With DFT (r2SCAN), we obtain for Ba2Sc2O5 (P4/mmm, no. 123) a bulk modulus B of 116 GPa.